Q: What does DFT (PBEsol) give for the (110) face of MoIrO5 (Amm2) (thickness t = 6.8 Å)?
A: The surface energy σ is 1.15 J/m².